Calculated properties

1. KRbHgTe (F-43m): SCAN hole conductivity effective mass (directional harmonic mean) 0.644 m₀
2. Cd4ZnSe5 (I-4m2): TASK hole conductivity effective mass (directional harmonic mean) 0.350 m₀
3. Cs3F2Cl (P-3m1): MGGAC (remark: doubtful) hole conductivity effective mass (directional harmonic mean) 4.450 m₀
4. Rb2AgSb (Cmcm): r²SCAN (remark: doubtful) hole conductivity effective mass (directional harmonic mean) 2.315 m₀